| formula | space group | case | method | surface energy γ [J/m2] |
|---|---|---|---|---|
| Ba2GaSnAs | P21/m | (010) surface, 4.6 Å film | r2SCAN | 0.57 |